First-principles data

rev-vdW-DF2//r²SCAN+rVV10 run on Si(100)-(2×1), with one Cl on each dimer atom, etch step (*Si)2GeCl2 + HCl(g) → (*Si)GeCl3 + *SiH (HCl breaking the Ge-Si back bond; once the site has reacted with 1 Cl2; Ge in place of the reacting Si atom), 1.18 nm² cell (remark: r2SCAN+rVV10 missed its lab check on barriers; a lower path may exist; includes the strain of a crowded layer) finished: energy barrier from the adsorbed state = 1.57 eV, transition state energy with respect to the separated reactants = 1.29 eV, energy barrier for the back reaction = 1.86 eV
HSE06-D3(BJ)//r²SCAN+rVV10 with a ωB97M-V cluster correction run on α-cristobalite SiO2(101) with 4.9 single silanols per nm², reaction O-H* + TiBr4 → O-TiBr3* + HBr (first ligand exchange), 1.63 nm² cell (remark: r2SCAN+rVV10 missed its lab check on barriers) finished: reaction barrier with respect to the adsorbed initial state = 0.75 eV, TS energy relative to isolated reactants = -0.08 eV, activation barrier for the reverse reaction, starting from the adsorbed products = 0.83 eV, overall barrier Eb (biggest climb from any state to a downstream state, up to and including desorption) = 0.75 eV
r²SCAN+rVV10 run on H/Si0.5Ge0.5(100)-(2×1) at a coverage of one H on each dimer atom, etch step (*Ge)2(*GeH)SiH + H(g) → (*Ge)(*GeH)SiH2 + *Ge• (H• breaking the Si-Ge back bond, from the Si side), at a site with one Si that starts bonded to H at 1.49, Ge at 2.38, Ge at 2.39 and Ge at 2.45 Å, whose 2.39 Å bond breaks, 1.22 nm² cell (remark: this method missed its lab check on barriers; no saddle was found; one random arrangement of the alloy; semilocal DFT tends to lower or remove radicals' barriers) finished: ΔE‡ relative to the initial state of the path = 0.00 eV
HSE06-D3(BJ)//r²SCAN+rVV10 with a ωB97M-V cluster correction run on biaxially strained H-covered Si(001)-(2×1), ε = −3.0%, reaction C (second layer) + Si (top layer) → C (top layer) + Si (second layer) (direct exchange between the top two layers; the two bonded atoms swap places directly, with no adatom or vacancy to help), surface supercell of 2.22 nm² (remark: not checked against measurements) finished: Ea = 3.40 eV, activation energy for the back reaction = 3.52 eV
optB88-vdW//r²SCAN+rVV10 run on bare Mo(110) surface, reaction [C6H5N]H* + ZnEt2 → [C6H5N]ZnEt* + C2H6 (ZnEt2 = diethylzinc) at a full inhibitor layer of aniline (bound by aniline → C6H6N* + ½ H2; 2.6 per nm²), supercell area of 1.54 nm² (remark: not checked against measurements; its electronic state is in doubt) finished: reaction barrier from the adsorbed state = 1.60 eV, E(adsorbed products) − E(separated reactants) = -1.22 eV
r²SCAN+rVV10 run on clean Si(001)-2×1, strained by +3.0% in its plane, reaction 2 As (top layer) → As2(g) + a dimer vacancy (desorption of a group V dimer) at the two atoms of one dimer (bare As and bare As), 2.51 nm² cell (remark: not checked against measurements; no saddle was found) finished: Ea (relative to the path's starting point) = 5.36 eV, max(Ej − Ei) over all states i and later states j of the reaction path, including the desorbed state = 5.36 eV
ωB97M-V//r²SCAN+rVV10 run on biaxially strained H-covered Ge(001)-(2×1), ε = −3.0%, reaction H* + H* → H2(g) (recombinative desorption; both atoms leave one Ge atom) with both atoms from the first of two neighbouring top atoms that aren't dimerised (GeH-H and GeH-H), surface supercell of 2.41 nm² (remark: r2SCAN+rVV10 missed its lab check on barriers) finished: Ea = 1.83 eV, Ea,rev (from adsorbed products) = 0.63 eV
optB88-vdW//r²SCAN+rVV10 run on amorphous Si3N4 with 4.3 NH2 and 4.3 NH per nm², carrying the product of Mo(C6H6)2 → Mo(C6H6)* + C6H6, reaction Mo(C6H6)* + H2 → MoH(C6H6·H)*, 1.16 nm² cell (remark: not checked against measurements; a lower path may exist; includes a rearrangement of the surface; its edge-sharing tetrahedra may be unusually reactive; one patch of a glass that a learned potential made; the adsorbed molecule has a nearly broken bond; the precursor's own reaction is doubtful; the slab has a lower form) finished: reaction barrier from the adsorbed state = 0.85 eV
HSE06-D3(BJ)//r²SCAN+rVV10 run on a-Ta2O5 slab with 4.7 surface OH per nm², reaction HfCp2Cl2 → HfC10H10Cl* + Cl* (HfCp2Cl2 = dichlorobis(cyclopentadienyl)hafnium), supercell area of 1.27 nm² (remark: r2SCAN+rVV10 missed its lab check on barriers; one patch of a glass that a learned potential made; the slab has a lower form) finished: reaction barrier from the adsorbed state = 0.79 eV, ETS relative to the separated reactants = -0.95 eV
rev-vdW-DF2//r²SCAN+rVV10 run on HfO2 (amorphous, 6.7 OH/nm²) with the adsorbate from Ru(dmbd)(CO)3 → Ru(dmbd)(CO)2* + CO, reaction Ru(dmbd)(CO)2* + H2 → RuH(CO)2(dmbd·H)* (and then RuC8H12O2 leaves to the gas), supercell area of 1.19 nm² (remark: not checked against measurements; one patch of a glass that a learned potential made; the precursor's own reaction is doubtful; the saddle may be that of another motion) finished: reaction barrier from the adsorbed state = 0.83 eV, ETS relative to the separated reactants = 0.75 eV
r²SCAN+rVV10 run on a-Al2O3 slab with 7.2 surface OH per nm², reaction C6H6N* + H2 → aniline + H* at a full inhibitor layer of aniline (bound by aniline + OH* → C6H6N* + H2O; 4.5 per nm²), supercell area of 1.11 nm² (remark: this method missed its lab check on layers' densities and losses; one patch of a glass that a learned potential made; the slab has a lower form) finished: reaction barrier from the adsorbed state = 1.71 eV, ETS relative to the separated reactants = 1.65 eV, E(adsorbed products) − E(separated reactants) = 1.03 eV, net reaction energy with reactants and products at infinite separation = 1.55 eV, desorption energy E_des of the gas-phase product = 0.52 eV
optB88-vdW//r²SCAN+rVV10 run on m-ZrO2(-111) hydroxylated with 4.5 bridging OH nm⁻², reaction C3H9OSi* + H2O → C3H10OSi + OH* at a full inhibitor layer of (dimethylamino)trimethylsilane (bound by SiMe3(NMe2) + H* → SiC3H9* + C2H7N; 3.0 per nm²), supercell area of 1.33 nm² (remark: r2SCAN+rVV10 missed its lab check on layers' densities and losses; a higher saddle may lie on the way) finished: reaction barrier from the adsorbed state = 0.89 eV, ETS relative to the separated reactants = 0.13 eV